Calculated properties

| formula | space group | functional | result |
|---|---|---|---|
| AgCo2F12 | P-1, triclinic | r²SCAN+U+rVV10 | electron effective mass 3.90 m0 |
| C10H12Cl4CoN2 | P-1, triclinic | r²SCAN+rVV10 | mean Bader effective charge QB of N -1.35 e; mean Bader effective charge QB of H 0.20 e; mean Bader effective charge QB of Co 1.15 e; mean Bader effective charge QB of C 0.20 e; mean Bader effective charge QB of Cl -0.70 e |